crystal, symmetry, theory, result
C14H10ClN3S, P-1, r2SCAN+rVV10, elastic constant (C45) -0.4 GPa; elastic constant (C46) -0.9 GPa; elastic constant (C56) 2.0 GPa
yttrium iodide (YI3), R-3, r2SCAN+rVV10, elastic constant (C11) 26.8 GPa; elastic constant (C12) 9.0 GPa; elastic constant (C13) 4.6 GPa; elastic constant (C33) 20.4 GPa; elastic constant (C44) 5.7 GPa; elastic constant (C14) 0.1 GPa
GeTeSe, P1, r2SCAN+rVV10, elastic constant (C45) 0.0 GPa; elastic constant (C46) 0.4 GPa; elastic constant (C56) -2.7 GPa
Ba5SiO4Cl6, C2/c, r2SCAN meta-GGA, elastic constant (C46) -3.5 GPa
AlIn4AgTe8, P-42m, r2SCAN+rVV10, elastic constant (C11) 43.4 GPa; elastic constant (C12) 25.4 GPa; elastic constant (C13) 22.9 GPa; elastic constant (C33) 39.4 GPa; elastic constant (C44) 19.0 GPa; elastic constant (C66) 22.5 GPa
CuNiBa2, R3m, r2SCAN+rVV10, elastic constant (C11) 42.6 GPa; elastic constant (C12) 15.3 GPa; elastic constant (C13) 6.7 GPa; elastic constant (C33) 27.5 GPa; elastic constant (C44) 1.5 GPa; elastic constant (C14) 0.9 GPa
SnAl2Y2, Cmmm, r2SCAN meta-GGA, elastic constant (C44) 38.8 GPa; elastic constant (C55) 70.4 GPa; elastic constant (C66) 60.8 GPa
Nb2Ta, I4/mmm, r2SCAN meta-GGA, elastic constant (C11) 269 GPa; elastic constant (C12) 138 GPa; elastic constant (C13) 147 GPa; elastic constant (C33) 266 GPa; elastic constant (C44) 31.0 GPa; elastic constant (C66) 29.4 GPa
Al2Pd8Mn, C2/m, r2SCAN meta-GGA, elastic constant (C46) 15.6 GPa
Sb2Te2S, R-3m, r2SCAN+rVV10, elastic constant (C11) 86.4 GPa; elastic constant (C12) 21.3 GPa; elastic constant (C13) 16.9 GPa; elastic constant (C33) 33.0 GPa; elastic constant (C44) 15.0 GPa; elastic constant (C14) -7.6 GPa
RhGaInS4, Imma, r2SCAN meta-GGA, elastic constant (C11) 139 GPa; elastic constant (C12) 47.8 GPa; elastic constant (C13) 62.6 GPa; elastic constant (C22) 122 GPa; elastic constant (C23) 59.8 GPa; elastic constant (C33) 110 GPa
Zn6AuPt2, C2/m, r2SCAN meta-GGA, elastic constant (C46) 7.2 GPa
C14H18Cl2N2Pd, P-1, r2SCAN+rVV10, elastic constant (C11) 27.6 GPa; elastic constant (C12) 10.6 GPa; elastic constant (C13) 12.3 GPa; elastic constant (C22) 11.5 GPa; elastic constant (C23) 8.5 GPa; elastic constant (C33) 20.3 GPa
Al6Mn6Zr, Imm2, r2SCAN meta-GGA, elastic constant (C11) 270 GPa; elastic constant (C12) 25.2 GPa; elastic constant (C13) 29.8 GPa; elastic constant (C22) 222 GPa; elastic constant (C23) 49.7 GPa; elastic constant (C33) 195 GPa
germanium ditelluride (GeTe2), I-42d, r2SCAN+rVV10, elastic constant (C11) 32.6 GPa; elastic constant (C12) 0.6 GPa; elastic constant (C13) 22.0 GPa; elastic constant (C33) 33.8 GPa; elastic constant (C44) 22.7 GPa; elastic constant (C66) 9.4 GPa
Pd5Au2Te, I4/mmm, r2SCAN meta-GGA, elastic constant (C11) 190 GPa; elastic constant (C12) 129 GPa; elastic constant (C13) 153 GPa; elastic constant (C33) 174 GPa; elastic constant (C44) 52.0 GPa; elastic constant (C66) 23.0 GPa
SrCu2F6, C2/m, r2SCAN meta-GGA, elastic constant (C11) 78.8 GPa; elastic constant (C12) 43.4 GPa; elastic constant (C13) 49.3 GPa; elastic constant (C22) 123 GPa; elastic constant (C23) 49.7 GPa; elastic constant (C33) 73.1 GPa
MoCuF6, P-1, r2SCAN+U, elastic constant (C11) 54.9 GPa; elastic constant (C12) 7.1 GPa; elastic constant (C13) 31.2 GPa; elastic constant (C22) 40.7 GPa; elastic constant (C23) 27.8 GPa; elastic constant (C33) 83.9 GPa
Ba3Pt2Au4, C2/m, r2SCAN meta-GGA, elastic constant (C11) 82.1 GPa; elastic constant (C12) 57.0 GPa; elastic constant (C13) 39.0 GPa; elastic constant (C22) 107 GPa; elastic constant (C23) 58.4 GPa; elastic constant (C33) 86.3 GPa
Sr12P5N2, C2/m, r2SCAN+rVV10, elastic constant (C46) 2.7 GPa
Li2Mg[B6O7(OH)6]2·2H2O, P-1, r2SCAN+rVV10, elastic constant (C24) 8.0 GPa; elastic constant (C25) 0.7 GPa; elastic constant (C26) -5.0 GPa; elastic constant (C34) 11.8 GPa; elastic constant (C35) 10.5 GPa; elastic constant (C36) -7.7 GPa
VInMgO4, P4_122, r2SCAN+U, elastic constant (C11) 283 GPa; elastic constant (C12) 84.8 GPa; elastic constant (C13) 146 GPa; elastic constant (C33) 219 GPa; elastic constant (C44) 83.3 GPa; elastic constant (C66) 33.5 GPa
AuScY2N, P4/mmm, r2SCAN meta-GGA, elastic constant (C11) 199 GPa; elastic constant (C12) 42.1 GPa; elastic constant (C13) 62.3 GPa; elastic constant (C33) 243 GPa; elastic constant (C44) 60.0 GPa; elastic constant (C66) 65.5 GPa
strontium metaniobate (SrNb2O6), P-31m, r2SCAN meta-GGA, elastic constant (C11) 240 GPa; elastic constant (C12) 132 GPa; elastic constant (C13) 53.9 GPa; elastic constant (C33) 98.9 GPa; elastic constant (C44) 37.5 GPa; elastic constant (C15) 18.3 GPa
WIn2O6, Pnnm, r2SCAN meta-GGA, elastic constant (C11) 112 GPa; elastic constant (C12) 81.5 GPa; elastic constant (C13) 109 GPa; elastic constant (C22) 253 GPa; elastic constant (C23) 114 GPa; elastic constant (C33) 243 GPa
FeNa2KO3, Pnma, r2SCAN+U, elastic constant (C44) 33.7 GPa; elastic constant (C55) 35.1 GPa; elastic constant (C66) 27.3 GPa
SnInPd4Y2, P-3m1, r2SCAN meta-GGA, elastic constant (C11) 177 GPa; elastic constant (C12) 96.3 GPa; elastic constant (C13) 79.2 GPa; elastic constant (C33) 152 GPa; elastic constant (C44) 35.4 GPa; elastic constant (C14) -0.4 GPa
AlPd4Ni, Cmmm, r2SCAN meta-GGA, elastic constant (C44) 99.3 GPa; elastic constant (C55) 66.1 GPa; elastic constant (C66) 93.9 GPa
NbInSr2O6, P2_1/c, r2SCAN meta-GGA, elastic constant (C11) 256 GPa; elastic constant (C12) 115 GPa; elastic constant (C13) 112 GPa; elastic constant (C22) 252 GPa; elastic constant (C23) 100 GPa; elastic constant (C33) 265 GPa
MgIr2Sn2, Pmmn, r2SCAN meta-GGA, elastic constant (C11) 222 GPa; elastic constant (C12) 104 GPa; elastic constant (C13) 131 GPa; elastic constant (C22) 211 GPa; elastic constant (C23) 88.4 GPa; elastic constant (C33) 189 GPa
LiAlB14, Imma, r2SCAN meta-GGA, elastic constant (C44) 150 GPa; elastic constant (C55) 256 GPa; elastic constant (C66) 180 GPa
InMgSm, P-62m, r2SCAN meta-GGA, elastic constant (C11) 100 GPa; elastic constant (C12) 27.3 GPa; elastic constant (C13) 37.6 GPa; elastic constant (C33) 102 GPa; elastic constant (C44) 55.4 GPa